First-principles data

Within rev-vdW-DF2, an ordered monolayer of the carboxylic acid C12H22O2 (R-COOH → RCOO* + H*, R = undec-10-enyl, H* on a surface anion) on clean monoclinic HfO2(-111) (remark: this kind of calculation missed its lab check) is found to have a packing density with the lowest energy per molecule (out of 2.29 and 4.58) of 2.29 molecules/nm².

Within r²SCAN+rVV10, wurtzite AlN with B on 4.17% of the cation sites ((0001) film at -3% biaxial strain, one quasi-random Al46B2N48 cell, lowest unconstrained path found for polarization reversal in 48 formula units) (remark: not checked against measurements) is found to have a switching barrier of 98.1 meV per formula unit.